First-principles data

bixbyite In2O3 (Ia-3), Sn(In)–Zn(In) complex, charge +1, spin 1/2, on the In site with 6 O at a mean 2.19 Å and the In site with 6 O at a mean 2.19 Å, about C1 symmetry, nucleus: Sn with 6 O at 2.06 to 2.14 Å, part of the defect, 5.67 Å from the atom with the most spin
functional: PBEsol on HSE06 geometries
remark: a lower, rearranged state exists; the isotropic part lacks core polarization
isotropic component of the tin-119 hyperfine tensor: 11.2 MHz
A_dip(¹¹⁹Sn) (A∥ = A_iso + 2A_dip): -0.01 MHz

rutile SnO2, Ta(Sn)–Zn(Sn) complex, charge 0, spin 1/2, about Cs symmetry, nucleus: Sn with 6 O at 2.03 to 2.09 Å, 4.82 Å from the atom with the most spin, mean of 2 alike
functional: r2SCAN on HSE06 geometries
remark: the isotropic part lacks core polarization
isotropic component of the tin-119 hyperfine tensor: 28.6 MHz
A_dip(¹¹⁹Sn) (A∥ = A_iso + 2A_dip): -0.72 MHz

alpha-quartz SiO2 (P3221), Ga on Si's site next to Sn on Si's site, charge 0, spin 1/2, about C1 symmetry, nucleus: Sn with 4 O at 1.89 to 2.00 Å, part of the defect, 2.0 Å from the atom with the most spin
functional: PBEsol on HSE06 geometries
remark: the isotropic part lacks core polarization
isotropic component of the tin-119 hyperfine tensor: 324 MHz
A_dip(¹¹⁹Sn) (A∥ = A_iso + 2A_dip): 7.86 MHz